DFT results

compound, system, functional, remark, segregation energy from a substitutional site in bulk Mo (negative if bound) (most stable site) [eV]
Ta solute atom at the Σ9 (114) symmetric tilt grain boundary about the [1-10] axis in body-centred cubic Mo, one segregated atom for every 0.84 nm² of boundary, RPBE, the same calculation in r2SCAN missed its lab check, -0.39